Computed values

amorphous Fe72Nb16B12 (at.%) was studied in r²SCAN (remark: a learned potential made the glass; this method failed its lab check), where its lattice thermal conductivity at 300 K equals 0.81 W m-1 K-1.